First-principles data

r2SCAN+rVV10 predicts that an O atom (bonded to S, and to Si of the surface; one of 2 alike) of intact adsorbed SO2 on pristine (010) facet of Pnma NiSi (smallest lattice constant b) (coverage 0.89 × 10¹⁴ cm⁻²) (remark: the thin slab distorts; the surface is metastable, as it has a lower form) has a bond length O-S of 1.62 Å, a bond length O-Si (to the surface) of 1.72 Å and a height above the adsorbate-free surface's top heavy atom of 1.6 Å.